Computed values

r²SCAN, from the optical spectrum run on Sc₂Ru₂Rh₄C (I4/mmm) finished: plasma energy of the free electrons = 5.24 eV